{"formula": "hexagonal Nd5Si3N", "sg": "P63/mcm, no. 193", "xc": "r2SCAN", "remark": "4f moments left out", "magnetization M [μB/atom]": 0.00}